First-principles data

LDA run on LaYSi2O7 (C2, no. 5) (remark: doubtful: it includes the strain energy of another functional's geometry) finished: formation energy = -3.50 eV per atom
HSE06 run on SrMg2As2 (P-3m1), (11-20) surface, 13.2 Å film finished: calculated smallest direct gap = 1.918 eV
r²SCAN run on La2NiPtO6 (C2/m, no. 12), Ni-site Ga, 1 of 4 replaced (remark: not the ground state; doubtful: the moment doesn't fit the electron count, so bands are partly filled on this k-mesh) finished: net spin moment of the cell = 5.15 μB, largest spin moment on one atom = 1.552 μB
HSE06 run on W2RuNi (I4/mmm, no. 139), (100) slab, 5.7 Å thick film finished: work function = 4.44 eV